At the r²SCAN level, Fe1 Ga1 Sc1 (Imma) shows a principal component of the electric field gradient at the scandium site of 1.16 ×10²¹ V/m², an EFG asymmetry parameter η at the Sc site of 0.60, a modulus of the scandium nuclear quadrupole coupling e²Qq/h of 6.19 MHz, a highest zero-field quadrupole resonance frequency of the Sc nuclei of 1.28 MHz, a principal component of the electric field gradient at the iron site of -4.52 ×10²¹ V/m² and an EFG asymmetry parameter η at the Fe site of 0.30.